DFT results

GW (G0W0 from HSE06) run on Cs2AlInC4O12 (P-1), on the lattice of Cs2AlGaC4O12 finished: theoretical band gap = 7.50 eV
r2SCAN run on Ag2O3 (Fdd2), -1% biaxial strain in the (100) plane finished: energy relative to the unstrained cell = 1.532 meV/atom, mean in-plane stress, positive in tension = -1.812 GPa
HSE06 run on Ba4Mg3Al (P4/mmm) (remark: without LO-TO splitting) finished: highest zone-center phonon frequency = 154 cm-1
SOGGA run on Ru4Rh2NiAl7 (C2/m) finished: density of states within about 0.4 eV of the Fermi level = 0.344 states/eV per atom